Computed values

We ran r²SCAN+rVV10 on the W2Mo8Cr (001) surface (space group C2/m) (thickness t = 13.4 Å) and found that its calculated band gap is 0.00 eV.
We ran HSEsol on a thin film exposing the (11-20) face of ZrAuGa (around 9 angstroms thick, outermost gold swapped out for copper) and found that its calculated band gap is 0.00 eV.
We ran hybrid DFT (HSE06) on the VPdAu (110) surface (space group I4mm) (thickness t = 3.9 Å) and found that its calculated band gap is 0.00 eV.
We ran DFT (r2SCAN) on the CsYbS2 (11-20) surface (space group R-3m) (thickness t = 5.9 Å) (remark: 4f levels left out) and found that its calculated band gap is 2.19 eV.
We ran v2-sregTM on the (100) surface of FeNbGe2 (space group P4/nmm) (7.2 Å film) and found that its calculated band gap is 0.00 eV.
When Pd8Au2Te (space group C2/m) is calculated with HSE12s, the calculated band gap is 0.00 eV.
When the MgPb3S4 (10-10) surface (space group R-3m) (thickness t = 3.5 Å) is calculated with hybrid DFT (HSE06), the calculated band gap is 1.03 eV.
We ran HSEsol on Mn2Ag2AlS6 (space group C2/m) and found that its calculated band gap is 0.00 eV.